DFT results

When tetragonal PdAl₄Si [P4/mmm, tetragonal] is calculated with r2SCAN meta-GGA, the enthalpy of formation is -0.32 eV atom⁻¹.
When monoclinic Hg₆SSe₂Te₃ [Pm, monoclinic] is calculated with AM05 (remark: doubtful: it includes the strain energy of another functional's geometry), the enthalpy of formation is -0.18 eV atom⁻¹.
We ran SevenNet-0+D3(BJ) (machine-learned potential) on rhombohedral CdZn₃GeO₆ [R3m, rhombohedral] and found that its enthalpy of formation is -1.32 eV atom⁻¹.
We ran AM05 on monoclinic FeCo₃Pt₂ [P2/m, monoclinic] (remark: doubtful: it includes the strain energy of another functional's geometry) and found that its enthalpy of formation is -0.05 eV atom⁻¹.
We ran r2SCAN+SOC on tetragonal Ta₂WTi₂ [I4mm, tetragonal] and found that its enthalpy of formation is 0.07 eV atom⁻¹.
We ran MS-B86bl on LaTi2CoPd [I4mm] and found that its enthalpy of formation is -0.36 eV atom⁻¹.
We ran DFT-LDA on InAl5P4As2 [P3m1] and found that its enthalpy of formation is -0.50 eV atom⁻¹.
We ran DFT-LDA on cubic ScPtPdIn [F4̄3m, cubic] and found that its enthalpy of formation is -0.94 eV atom⁻¹.